Simulation summary

WScMg2S5O in P1 was studied in PET-OMAD-S (machine-learned potential), where its bulk modulus equals 86 GPa.
Within GGA-PBEsol, AlAgGeSe3S in P1 is found to have a transverse speed of sound in a polycrystal of 2.037 km/s and an elastic Debye temperature of 235.4 K.
Within GGA-PBEsol, copper(I) gallium oxide in I-42d is found to have a lowest optical phonon at the zone centre (negative if imaginary) of -75.39 cm⁻¹.
Within vdW-DF2, CdMg5Te2SSe3 in Pmm2 is found to have a volume of 24.4 Å³/atom.
Within AM05, PdLi2F3Br in Amm2 is found to have a density of states within about 0.2 eV of the Fermi level of 0.446 states/eV per atom.
Within r²SCAN, AgMgKTe2 in I-4m2 (remark: doubtful) is found to have a hole mass (harmonic mean over directions) of 0.760 m_e.
Within r²SCAN, HfNb5 in C2/m is found to have a volume of 18.7 Å³/atom.
Ni2MgP2 in Fmmm was studied in HSE, where its theoretical band gap equals 0.00 eV.
Within PET-MAD-S 1.6+D3(BJ) (machine-learned potential), ordered In0.6Ga0.4As0.4P0.6 in R3m is found to have a lowest optical phonon at the zone centre (negative if imaginary) of 36.54 cm⁻¹, a mean lattice thermal conductivity at 300 K of 18.05 W/(m K), a lattice thermal conductivity across the c axis at 300 K of 19.98 W/(m K), a lattice thermal conductivity along the c axis at 300 K of 14.20 W/(m K) and a mean lattice thermal conductivity at 300 K with a single isotope of each element of 18.18 W/(m K).
Within GGA-PBEsol, AgGa in R-3m is found to have a resistivity from phonons at 300 K (in the basal plane) of 8.039 μΩ cm, a resistivity from phonons at 300 K (along c) of 10.95 μΩ cm, an electron-phonon coupling constant λ of 0.668 and an electrons' mean free path at 300 K of 8.688 nm.
Ga2Pt2Rh in P-3m1 was studied in AM05, where its theoretical band gap equals 0.00 eV.
ordered LiAlSi0.25Ge0.75 in P-43m was studied in GGA-PBEsol, where its formation energy equals -0.28 eV/atom.
Within HSE, PtNiCu2 in P4/mmm is found to have a volume of 12.4 Å³/atom.
Within GGA-PBEsol, ordered Cd0.75Zn0.25O in P-43m (remark: without LO-TO splitting) is found to have a highest zone-center phonon of 493 cm-1.
Within GGA-PBEsol, InTlLi2I4 in P2/m is found to have a lowest optical phonon at the zone centre (negative if imaginary) of 28.53 cm⁻¹, a mean electronic relative permittivity of 5.749 and a long-wavelength refractive index (mean over directions) of 2.398.
RuMoTaTi in P4mm was studied in r²SCAN, where its volume equals 15.6 Å³/atom.
Within SevenNet-0 (machine-learned potential), scandium monoselenide in F-43m is found to have an energy relative to the P63/mmc structure of 395.9 meV/atom.
ZnRhHf4 in P4/mmm (+2% biaxial strain in the (001) plane) was studied in r²SCAN, where its volume equals 19.4 Å³/atom.
AlGa3N3As in Cm was studied in HSE, where its formation energy equals -0.45 eV/atom.
PbSn2GeSe2Te2 in Pm (+1.6% biaxial strain in the (001) plane, other dimensions held) was studied in rVV10 (remark: without LO-TO splitting), where its highest zone-center phonon equals 172 cm-1.
Within MS2, CdZr3 in Pm-3m is found to have a density of states within about 0.2 eV of the Fermi level of 0.928 states/eV per atom and a mean Fermi velocity of 2.754 10⁵ m/s.
Within mBJ, ZnYSbO in P4/nmm is found to have a theoretical band gap of 0.70 eV.
AgPdTi4 in Cmmm was studied in r2SCAN+SOC, where its theoretical band gap equals 0.00 eV.
WIn2BiO8 in Cmmm was studied in r²SCAN (remark: without LO-TO splitting), where its highest zone-center phonon equals 818 cm-1.
Within HSE, ZnAgPdSc in F-43m is found to have a volume of 16.9 Å³/atom.
ordered In0.125Ga0.5Al0.375N in R3m was studied in HSE, where its electron effective mass equals 0.29 m_e.
ordered Ba0.5Sr0.5AgTeF in P4mm was studied in GGA-PBEsol, where its hole mass (harmonic mean over directions) equals 0.430 m_e, its shear modulus (Hill average) equals 20.64 GPa, its Young's modulus (Hill average) equals 54.52 GPa, its elastic constant C11 equals 94.10 GPa and its elastic constant C12 equals 31.01 GPa.
Ta2TiCN2 in P-3m1 was studied in PET-OMAD-S (machine-learned potential), where its shear modulus (Hill average) equals 142.8 GPa, its Young's modulus (Hill average) equals 368.4 GPa, its elastic constant C11 equals 470.5 GPa, its elastic constant C12 equals 177.5 GPa, its elastic constant C13 equals 229.9 GPa and its elastic constant C33 equals 418.3 GPa.
Within r²SCAN, D022-GaMn3 in I4/mmm (+2% uniaxial strain along [001]) is found to have a magnetic moment of 0.51 μB/atom. Measurements on unstrained GaMn3 (tetragonal D0_22, I4/mmm) find a saturation moment per atom of 0.25 μB (approximate value).
ZrCs2Br5I in I4mm (+0.8% biaxial strain in the (100) plane) was studied in GGA-PBEsol, where its theoretical band gap equals 2.23 eV.
MgAlInS4 in P222 was studied in LDA, where its hole mass (harmonic mean over directions) equals 1.295 m_e.
Within GGA-PBEsol, CuAgCa2P2 in P-6m2 is found to have a bulk modulus of 74 GPa.